DFT results

Al(111) (clean surface), ordered monolayer of the alcohol C4H10O (R-OH → RO* + ½ H2, R = butyl), grafting density 4.84 molecules/nm², 1 per simulation cell | r2SCAN+rVV10 on rev-vdW-DF2 geometries (remark: not checked against measurements) | work function of the uncoated surface: 4.20 eV